Simulation summary

| compound | symmetry | system | experimental value | functional | result |
|---|---|---|---|---|---|
| perovskite-type rubidium niobate | Amm2, No. 38 | neutral V_{Rb} center, 30 atoms per supercell | - | PBEsol | calculated largest eigenvalue gap in the neighborhood of the Fermi level 2.237 eV; calculated electronic gap between occupied and empty levels 0.000 eV |
| monoclinic Ag3 K1 Se2 | C2/m, No. 12 | (110) surface plane, 12.7 Å thick film | - | PBE+D3(BJ) | calculated Eg (direct) 1.599 eV |
| A-type yttrium oxide | P-3m1, No. 164 | (11-20) surface plane, 3.6 Å thick film | Y2O3 (cubic, Ia-3): mean surface energy = 1.66 J/m² (surface enthalpy) | RPBE | surface energy γ 1.1 J/m^2 |
| C14 SrMg2 | - | - | formation enthalpy = -21.3 kJ/mol (Laves phase) | PBE | enthalpy of formation -0.1 eV per atom |
| BaCu | P63/mmc | (10-10) surface, 7.7 Å film | - | PBE | DOS within ~0.2 eV of EF 0.821 states/eV per atom |
| rocksalt rubidium fluoride | - | - | band gap = 10.3 eV (rock salt, mostly low-temperature values) | PBE+D3 | calculated largest eigenvalue gap in the neighborhood of the Fermi level 5.766 eV; calculated electronic gap between occupied and empty levels 5.766 eV |
| rhombohedral Ge2 Mg1 O6 Zn1 | R3, No. 146 | - | - | PBEsol | enthalpy of formation -2.0 eV per atom |
| monoclinic Al2 Ga3 N5 | Cm, No. 8 | - | - | PBEsol | lattice parameter along the a axis 10.43 Å; unit-cell edge length b 3.147 Å; c-axis lattice parameter 7.705 Å |